{"compound": "S substituting for Ni at the Σ5 (310)[001] symmetric tilt grain boundary in NiAl with the CsCl structure", "system": "solute at the most compressed Ni site of the GB, 1 atom per 0.78 nm²", "method": "r2SCAN", "remark": "not checked against measurements; the solute relaxes over 1 Å off that site", "E_seg relative to a substitutional site in bulk NiAl (negative if bound) [eV]": -0.97}